Formula	Space group	Case	Theory	Remark	Result
SrBiGaTiO6	R3	-	r²SCAN+U	-	formation energy per atom -2.59 eV atom⁻¹
Sr12Co5SnSi12O42	P1	-	r²SCAN+U	-	calculated Eg 3.57 eV
SiC3P4O12N8H20	P1	-	HSE06+D3	-	formation energy per atom -0.96 eV atom⁻¹
TmTaGe	P4/nmm	-	r²SCAN	4f moments left out	maximum local magnetic moment 0.18 Bohr magnetons; spontaneous magnetization 0.12 T; modulus of the electron spin polarization P(EF) 31 %
6H-CaAlSi	-	-	PBEsol	-	magnetic moment 0.00 μB/atom
CdZn4Te4Se	Imm2	chromium dopant on a zinc site	the study of a defect (r²SCAN+rVV10, against HSE06's band edges)	-	defect formation energy at mid-gap under the most favorable growth conditions 0.92 eV; E_form (lowest-energy defect site, midgap EF, growth conditions favouring the defect) 0.92 eV
cubic BaSnO3	-	-	r²SCAN	-	magnetic moment 0.00 μB/atom
Ce2ZrO6	P-3m1	-	r²SCAN	-	formation energy per atom -3.68 eV atom⁻¹
Zn2SeS	P-4m2	-	r²SCAN	-	formation energy per atom -0.91 eV atom⁻¹
Hf2In5	P4/mbm	-	r²SCAN	-	cell volume per atom 23.2 Å^3/atom
ErBiO3	R3c	-	r²SCAN+rVV10	4f moments left out	magnetic moment 0.00 μB/atom
LaW4O12	Im-3m	-	PBEsol	-	compression modulus 241 GPa
LiMnZn6	P4/mmm	(1 1 2) slab	r²SCAN	on (112), O nearest to Li and Zn, H to Zn	dissociation barrier of adsorbed H2O (r2SCAN) 0.97 eV; dissociative adsorption barrier of gas-phase H2O (r2SCAN) 0.42 eV; H2O dissociation TS energy (r2SCAN) 0.415 eV
Pt3In7	Im-3m	-	PBEsol	-	magnetic moment 0.00 μB/atom
Nb5Pd	Cmmm	-	r²SCAN	-	cell volume per atom 17.4 Å^3/atom
K4ThO4	P-42_1c	(1 1 0) slab	r²SCAN+rVV10	-	IE (semilocal DFT) 3.09 eV; χ (semilocal DFT) 0.40 eV
InAl7N8	Cm	-	HSE06	-	formation energy per atom -1.27 eV atom⁻¹
Sr2CaF6	P-3m1	-	r²SCAN+rVV10	-	magnetic moment 0.00 μB/atom
GeMoO2	R-3m	-	r²SCAN	-	calculated Eg 0.00 eV
TaMn3Ni12	P4/mmm	-	r²SCAN	-	shear elastic modulus 100 GPa; Young's modulus of elasticity 255 GPa
Ir2HfSi	Pnma	-	r²SCAN	-	magnetic moment 0.00 μB/atom
CaBi2O6	P-31m	-	HSE06	-	cell volume per atom 14.7 Å^3/atom
Ba2Nb2O7	Cmc2_1	-	HSE06	-	formation energy per atom -3.00 eV atom⁻¹
SrNi3	R-3m	neutral nickel-site vacancy, Ni-rich	r²SCAN	-	formation energy E_f 0.71 eV
Ca3Ga2P4	C2/c	-	DD-r²SCANH with spin-orbit coupling	-	DD-r²SCANH Eg(min. direct) − Eg(fundamental) 0.10 eV
AuRhTe4	P2/m	-	r²SCAN+rVV10	-	formation energy E_f of the most favorable swap defect between two different elements 1.08 eV
Sr4Mn3O10	Cmce	-	r²SCAN+U	-	calculated Eg 2.57 eV
Sr2NiSi	Amm2	-	r²SCAN	-	formation energy per atom -0.33 eV atom⁻¹
LiNi2Ru2CuSi2	P-4m2	(1 1 2) slab	r²SCAN	on (112), with the saddle 0.36 eV below the gas	dissociative adsorption barrier of gas-phase H2O (r2SCAN) 0.00 eV
Hf3Sb	I-4	-	r²SCAN	-	shear elastic modulus 56 GPa; Young's modulus of elasticity 147 GPa
UIrAl	P-62m	-	r²SCAN	-	γ (most stable face and termination) 1.58 J m⁻²
spinel Sn3N4	Fd-3m	-	HSE06	-	hole Fermi surface complexity factor (HSE06) 23.5; smallest eigenvalue of the HSE06 hole effective mass tensor 2.11 mₑ; maximum effective mass of holes over all directions with the HSE06 hybrid functional 2.11 mₑ; min[E_VB1(k) − E_VB2(k)] for the top two valence bands near the VBM (HSE06) 0.00 eV; assured hole complexity factor calculated with the HSE06 hybrid functional 3.5; assured HSE06 hole DOS effective mass 5.46 mₑ